Simulation summary

Within DFT-r2SCAN, the Ag₂₄S₈BrF₇(101̄1) surface (R3, rhombohedral) (remark: perhaps lowered by a distortion) is found to have a surface energy of 0.29 J/m2. the Sr₃Ga₃N₅(100) surface (P1̄, triclinic) was studied in DFT-r2SCAN, where its surface energy equals 0.91 J/m2. Within DFT-PBEsol, the NaB₆(100) surface (Pm3̄m, cubic) is found to have a surface energy of 1.55 J/m2. Within DFT-r2SCAN, the SrMgPd(001) surface (Pnma, orthorhombic) is found to have a surface energy of 0.75 J/m2. Within r2SCAN+rVV10, the Cs₄SrSn₃Se₉(112̄0) surface (R3, rhombohedral) (remark: may be polar) is found to have a surface energy of 0.47 J/m2. the BaSrBiSbO₆(101̄4) surface (R3, rhombohedral) was studied in DFT-r2SCAN, where its surface energy equals 0.78 J/m2. Within DFT-r2SCAN, the ordered In₀.₅Ga₀.₅As₀.₅P₀.₅(112̄0) surface (R3m, rhombohedral) is found to have a surface energy of 0.55 J/m2. Within DFT-r2SCAN, the Tl₂Cu₂SnS₄(011) surface (Ibam, orthorhombic) is found to have a surface energy of 0.22 J/m2. Within r2SCAN+rVV10, the Na₂CuSb(100) surface (Cmcm, orthorhombic) is found to have a surface energy of 0.42 J/m2. the Nb₄CuSi(310) surface (P4/mcc, tetragonal) was studied in DFT-r2SCAN, where its surface energy equals 2.60 J/m2. the BaAs₂O₆(110) surface (C2/c, monoclinic) was studied in DFT-r2SCAN, where its surface energy equals 0.50 J/m2. Within DFT-r2SCAN, the Sc₂InHf₂N₃(0001) surface (P6₃/mmc, hexagonal) is found to have a surface energy of 1.60 J/m2. the Zr₃O(101̄0) surface (R3̄c, rhombohedral) was studied in r2SCAN+rVV10, where its surface energy equals 2.16 J/m2. The (0001) surface of Na6PdSi2 (R-3m) was studied in DFT-r2SCAN, where its surface energy equals 0.32 J/m2. Within DFT-r2SCAN, the (110) surface of Mg2HgSe3 (Cmc21) is found to have a surface energy of 0.33 J/m2. The (221) surface of B2 NiSi (Pm-3m) (no spin) was studied in DFT-r2SCAN, where its surface energy equals 0.53 J/m2. Within DFT-r2SCAN, the Ba₄B₁₁O₂₀F(110) surface (Cmc2₁, orthorhombic) is found to have a surface energy of 0.76 J/m2. Within r2SCAN+U+rVV10, the BaV₃O₈(101̄) surface (P2₁/m, monoclinic) is found to have a surface energy of 0.69 J/m2. Within DFT-r2SCAN, the NiGeP(101̄) surface (P2₁/c, monoclinic) (treated as non-magnetic) is found to have a surface energy of 0.96 J/m2. Within DFT-r2SCAN, the HfPdSi(001) surface (Pnma, orthorhombic) is found to have a surface energy of 2.17 J/m2. the melilite-type Y₂Be₂SiO₇(201) surface was studied in DFT (LDA), where its surface energy equals 1.58 J/m2. the K₃Bi₂I₆Br₃(101̄1) surface (P3̄m1, trigonal) was studied in r2SCAN+rVV10 (remark: perhaps lowered by a distortion), where its surface energy equals 0.16 J/m2. Within DFT-PBEsol, the (112) surface of HfCuGe (I4/mmm) is found to have a surface energy of 1.70 J/m2. Within r2SCAN+rVV10, the MgNiIr(100) surface (Imma, orthorhombic) is found to have a surface energy of 2.20 J/m2.